Calculated properties

[MACE-MPA-0+D3(BJ) (machine-learned potential)] 1T-hafnium(IV) sulfide, substitutional Rh on the Hf site (Rh(Hf)), 1 in 9: substitutional energy = 4.58 eV
[hybrid DFT (HSE06)] ordered Ga₀.₂Al₀.₈P₀.₈As₀.₂(010) surface (Cm), 5.8 Å film: surface energy γ = 0.98 J/m²
[DFT (r2SCAN)] NbFe2In (Fm-3m), (110) surface, 6.4 Å film: work function φ = 4.64 eV
[optB88-vdW] ordered Mg₀.₅Cd₀.₂₅Zn₀.₂₅Te(112̄0) surface (R3m), 11.2 Å film (remark: doubtful: it includes the strain energy of another functional's geometry): surface energy γ = 0.42 J/m²
[hybrid DFT (HSE06)] Al₆InSb₇ (R3m): formation energy from the elements = -0.27 eV atom⁻¹
[DFT-PBEsol] Cs2TiF4Cl2 (C2/m): calculated smallest valence-to-conduction band gap at the same k-point = 3.456 eV
[r2SCAN-L] AgTeCl₅F (I4mm): calculated band gap = 0.00 eV
[WC] CsAsH₂(010) surface (Cm), 5.9 Å film (remark: doubtful: it includes the strain energy of another functional's geometry): surface energy γ = 0.14 J/m²
[hybrid DFT (HSE06)] Sn₂MnZr₆ (P6̄2m), neutral Zr vacancy (V(Zr)) (13-fold site), 27-atom cell, from the pure elements (remark: doubtful: it includes the strain energy of another functional's geometry): defect formation enthalpy ΔHf = 2.54 eV
[DFT (r2SCAN)] β-NiUO₄, neutral O vacancy (V(O)) (next to 1 Ni and 2 U), 24-atom cell, from the pure elements (remark: doubtful): defect formation enthalpy ΔHf = 4.17 eV
[DFT-PBEsol] Sr2UCu2S5 (C2/m), (010) surface, 5.9 Å film: work function φ = 3.51 eV
[rVV10] AgS₂ (Fmmm), two-dimensional (2D) nanosheet, 1 layer: electron affinity χ = 5.21 eV
[DFT (r2SCAN)] BeHgS2 (R3m): formation energy from the elements = -0.59 eV atom⁻¹
[DFT (r2SCAN)] Mn₂TiO₆ (P3̄1m), neutral O vacancy (V(O)), 27-atom cell, from the pure elements (remark: not the ground state): defect formation enthalpy ΔHf = 3.27 eV
[vdW-DF-C09] AuAg₄Pd₅Mg₂ (Cm): calculated band gap = 0.00 eV
[hybrid DFT (HSE06)] SnZr₂ (P6₃/mmc) (remark: doubtful: it includes the strain energy of another functional's geometry): formation energy from the elements = -0.56 eV atom⁻¹
[mTASK] Ta2WMoC4 (P3m1), neutral Ta-on-W antisite, 32-atom cell: mean density of states in a window of roughly ±0.4 eV centred on EF = 0.470 states/eV per atom
[TASK] Tl5BiSe4 (C2/m), (100) surface, 8.4 Å film: electron affinity χ = 2.38 eV
[MACE-MPA-0 (machine-learned potential)] In6AlGa3P4As6 (Pm): formation energy from the elements = -0.27 eV atom⁻¹
[hybrid DFT (HSE06)] V₃C₂(010) surface (Cmcm), 4.6 Å film: mean density of states in a window of roughly ±0.2 eV centred on EF = 0.501 states/eV per atom
[hybrid DFT (HSE06)] AuNiPd₂(112̄0) surface (R3̄m), 9.6 Å film: work function φ = 4.59 eV
[DFT-PBEsol] Hf₃C₂N(101̄0) surface (P3̄m1), 5.6 Å film: surface energy γ = 4.13 J/m²
[DFT (r2SCAN)] GaLiSi₂O₆ clinopyroxene(001) surface (C2/c), 5.0 Å film: electron affinity χ = 4.00 eV
[WC] pyrite-type magnesium dioxide, substitutional Pt on the Mg site (Pt(Mg)), 25% Pt: total magnetization of the cell = 2.002 μ_B, maximum site-projected spin moment = 0.205 μ_B